Calculated properties

At the PBE level, NiCo₂S₄ (nickel cobalt sulfide) [C2/m] shows a mean distance from the Co site to its 9 nearest neighbours of 2.524 Å.